DFT results

Crystal	Space group	Theory	Result	experiment
Ta2Pd3Se8	#55	r2SCAN's bands fitted to HSE06's (with spin-orbit coupling)	E_g of the adopted band structure in HSE06 with spin-orbit interaction 1.24 eV	-
defect chalcopyrite CdIn2Se4	I-4	strained cells' levels (r2SCAN, without spin-orbit coupling)	deformation potential constant E_1 for electrons 2.1 eV	-
MgSO3	#148	r2SCAN	heat of formation -2.02 eV per atom	MgSO3 (phase not stated): formation enthalpy -1007.8 kJ/mol (298 K)
KMnBr3	#62	r2SCAN+U+rVV10	max. atomic moment 4.51 Bohr magnetons; saturation magnetization 0.00 T; energy gain of the FM state over the most stable alternative spin configuration -1 meV per magnetic atom	-
Sc5Tc	#12	r2SCAN	density 3.95 g/cm3; formation energy with respect to competing phases 24 meV atom⁻¹; total DOS at the Fermi energy 0.56 per eV per atom	-
Y2HfO5	#62	r2SCAN	total (electronic + ionic) dielectric constant 19.4	-
Sc4Sb3	#220	r2SCAN+rVV10	heat of formation -1.04 eV per atom	-
MgIr2Be2	#127	r2SCAN	total magnetic moment per atom 0.00 μB per atom	-